Simulation summary

compound, case, method, remark, result
Si32C16O48H32 model of organosilicate glass (SiCOH) in which one bridge in four is CH2, "reaction Si-O + HBr → Si-Br + H-O of one molecule with one Si-O bond, molecule alongside, prior to cleavage of one 1.63 Å bond selected for a low saddle-point energy, between the attacked Si (bonded to 3 O, 1 C) and the leaving O (bonded to 2 Si, bond angle 130°)", r²SCAN+rVV10, the glass is a bond-switching model, net charge on the attacked Si by Bader partitioning 3.15 e; Bader effective charge of the departing O atom -1.63 e; QTAIM charge of the molecule's Br atom -0.20 e; transferred-H Bader charge 0.21 e
Si30C10O55H30 supercell representing OSG (SiCOH) with 1 terminal methyl per 3 Si, "reaction Si-CH3 + NH3 → Si-NH2 + CH4 of one molecule with one Si-CH3 bond, pre-reaction complex at one representative 1.83 Å Si–C bond, attacked Si coordinated by 3 O and 1 C, leaving C by 3 H and 1 Si at 109°, 111° and 112° to that bond", r²SCAN+rVV10, the glass is a bond-switching model, net charge on the attacked Si by Bader partitioning 3.16 e; Bader effective charge of the departing C atom -0.83 e; QTAIM charge of the molecule's N atom -1.18 e; transferred-H Bader charge 0.38 e
hydrogenated amorphous silicon carbon nitride (SiCN:H) with 39 at.% H (model composition Si36N22C28H54), "reaction Si-C + H2 → Si-H + H-C of one molecule with one Si-C bond, prior to cleavage of a single 1.95 Å Si–C bond chosen for a low-lying transition state, molecule next to it, target Si bearing 2 N and 2 C, departing C bearing 1 H and 3 Si at 85°, 108° and 122° to that bond", r²SCAN+rVV10, the glass is a bond-switching model, net charge on the attacked Si by Bader partitioning 2.94 e; Bader effective charge of the departing C atom -2.06 e; atoms-in-molecules (AIM) net charge of the molecule's attacking hydrogen 0.02 e; transferred-H Bader charge -0.03 e
Si2N2O in non-crystalline form, "reaction Si-O + HF → Si-F + H-O of one molecule with one Si-O bond, at one 1.68 Å bond picked for a low product, with the attacked Si bonded to 3 O and 1 N, and the leaving O to 2 Si at an angle of 89° to the bond, in the product", r²SCAN+rVV10, a learned potential made the glass; other bonds change too; the molecule splits at another bond first, net charge on the attacked Si by Bader partitioning 3.22 e; Bader effective charge of the departing O atom -1.51 e; QTAIM charge of the molecule's F atom -0.87 e; transferred-H Bader charge 0.67 e